Ba2Si3SnZn4 (space group P-4m2) | r2SCAN | absorption of a small sphere in water (400 to 700 nm) 10 μm²/μm³ | absorption of a small sphere in water (700 to 1350 nm) 6.7 μm²/μm³
B2Mg2PRh5 (space group P4/mbm) | r2SCAN | bulk modulus 211 GPa
La3Co2Sn3 (space group C2/m) | r2SCAN | elastic constant (C44) 42.7 GPa | elastic constant (C55) 14.4 GPa | elastic constant (C66) 42.9 GPa | elastic constant (C15) 5.5 GPa | elastic constant (C25) -5.2 GPa | elastic constant (C35) 2.6 GPa
GeNSnY4 (space group Cmcm) | r2SCAN | net spin moment (with spin-orbit coupling) 0.49 μB per formula unit
LaYSbO2 (space group I4mm) | r2SCAN | colour CIELAB (L*) 49 | colour CIELAB (a*) 39 | colour CIELAB (b*) 4 | colour CIELAB (C*) 39
Rb2MnSe2S (space group P-1) | r2SCAN+rVV10 | field gradient Vzz (Mn) -2.01 ×10²¹ V/m² | field gradient's asymmetry (Mn) 0.28 | quadrupole coupling size (Mn) 16.0 MHz | highest NQR line (Mn) 4.74 MHz | field gradient Vzz (S) -5.24 ×10²¹ V/m² | field gradient's asymmetry (S) 0.38
KLuGeS3 (space group P21/m) | r2SCAN+rVV10 | energy above hull 35 meV/atom | cohesive energy 4.65 eV/atom | density 4.17 g/cm³
Cr3S8Ta (space group R-3m) | r2SCAN (remark: metallic, and in good metals electrons carry most of the heat) | bulk over shear modulus 1.99 | longitudinal sound speed 4.44 km/s | transverse sound speed 2.43 km/s | mean sound speed 2.71 km/s | Debye temperature 303 K | minimum lattice thermal conductivity 0.73 W/(m K)
Ga3Pt2Sc2Sn (space group Cm) | r2SCAN | elastic constant (C44) 82.3 GPa | elastic constant (C55) 66.1 GPa | elastic constant (C66) 47.5 GPa | elastic constant (C15) 0.3 GPa | elastic constant (C25) -1.2 GPa | elastic constant (C35) 5.6 GPa
B3FO10Pb6 (space group Pbcm) | r2SCAN with spin–orbit coupling | valence spin splitting 0.00 meV | valence spin splitting coefficient α 0.00 eV Å | conduction spin splitting 0.00 meV | conduction spin splitting coefficient α 0.00 eV Å
AgIn6Sn (space group P-1) | r2SCAN | reflectance (450 nm) 81 % | reflectance (550 nm) 80 % | reflectance (633 nm) 82 % | reflectance (650 nm) 83 %
Ba2BiO6Pm (space group C2/m) | r2SCAN | nearest neighbours (Bi–O) 2.11 Å | nearest neighbours (Pm–O) 2.31 Å | nearest neighbours (Ba–O) 2.72 Å